Computed values

## amorphous In-Ga-Zn oxide (In:Ga:Zn = 2:1:2), O atom (bonded to 1 In, 1 Ga and 2 Zn at 1.87 to 2.57 Å), defect-free, quenched sample 6
LAK on r2SCAN geometries results
remark: such values missed their lab check; a learned potential made the glass
C_Q(¹⁷O): -2.66 MHz